DFT results

formula  space group  method  width of hyperbolic range [eV]  mean interband ε2 from 800 to 2500 nm
nickel telluride (NiTe)  R3m  r2SCAN  0.00  34
Zr3Rh2 intermetallic  P4/mmm  r2SCAN  0.00  49
Ta2Nb5Pd2 intermetallic  P-1  r2SCAN  0.00  71
LaYPd4Sn2 intermetallic  R-3m  r2SCAN  0.00  19
Cu5Te2S2  C2/m  r2SCAN  0.29  13
Sr2Zn4Ga3Si  P-4m2  r2SCAN  0.00  27
Au2Zn2Sn intermetallic  I4/mmm  r2SCAN  0.00  59
LaMg4Sn2  P42/mnm  r2SCAN  0.00  33
calcium rhodium silicide (CaRh2Si2)  I4/mmm  r2SCAN  0.00  25
Ba3Mg7Ga4  C2/m  r2SCAN  0.00  38
calcium iron oxide (CaFeO3)  Imma  r2SCAN+U  0.00  6.0
Sr2Pd3Zn2 intermetallic  C2/m  r2SCAN  0.00  27
Ba4Cu3Zn intermetallic  Pmm2  r2SCAN  0.00  32
palladium aluminum germanide (Pd4AlGe)  Pmc21  r2SCAN  0.00  40
Mg3Pd4Zn4  I4/mmm  r2SCAN  0.00  34
YScAsSe  R3m  r2SCAN  0.45  6.7
MgCu8In3 intermetallic  P3m1  r2SCAN  0.00  62
YPd2Cu2Ag  Imm2  r2SCAN  0.00  39
Sn5Sb4As  I4/mmm  r2SCAN+rVV10  0.00  48
Ba2CaGa3Sn4 intermetallic  P-4m2  r2SCAN  0.00  29
ScMg4Zr intermetallic  Pmmm  r2SCAN  0.00  41
La6Co2Al intermetallic  Immm  r2SCAN  0.00  50
V3C2As  P63/mmc  r2SCAN  0.00  45
AgIn2GaSn intermetallic  P4/nmm  r2SCAN  0.00  82